r²SCAN predicts that monoclinic Nd2Tb4O8(O2) (P2/m) has a formation energy of -3.53 eV per atom.

r²SCAN+rVV10 gives tetragonal CoNi2P (I-4) a formation energy of -0.35 eV per atom.

r²SCAN predicts that tetragonal ThGeO4 (I4_1/a) has a formation energy of -3.01 eV per atom.

r²SCAN+U gives triclinic Cs2NiFeO4 (P-1) a formation energy of -1.47 eV per atom.

r²SCAN gives triclinic TaFeAl2 (P-1) a formation energy of -0.24 eV per atom.

r²SCAN gives orthorhombic ScFe (Pmc2_1) a formation energy of -0.09 eV per atom.

r²SCAN+rVV10 gives rhombohedral TeSeO (R-3m) a formation energy of -0.31 eV per atom.

r²SCAN+rVV10 gives LaBiZnO4 (Pca21) a formation energy of -2.27 eV per atom.

r²SCAN+U gives tetragonal CaCu5O6 (P4_2/mmc) a formation energy of -1.21 eV per atom.

r²SCAN predicts that monoclinic Sr2RuNbO6 (P2_1/c) has a formation energy of -2.69 eV per atom.

r²SCAN predicts that cubic Ti3Fe5Co4Si4 (Fm-3m) has a formation energy of -0.49 eV per atom.

r²SCAN predicts that AlMo3N5 (Pca21) has a formation energy of -0.74 eV per atom.

r²SCAN+rVV10 predicts that triclinic WAl2As4 (P1) has a formation energy of -0.28 eV per atom.

r²SCAN+rVV10 predicts that tetragonal CuPI5 (P-42m) has a formation energy of 0.07 eV per atom.

r²SCAN+rVV10 predicts that Ag2ZnSnS3 (C2/c) has a formation energy of -0.42 eV per atom.

r²SCAN predicts that orthorhombic NaZnAl2N3 (Pmn2_1) has a formation energy of -0.88 eV per atom.